{"compound": "BaMg2O3", "space_group": "P-3m1", "method": "PBEsol", "remark": "doubtful: two programs disagree under PBEsol", "hole mass (harmonic mean over directions) [m_e]": 0.861}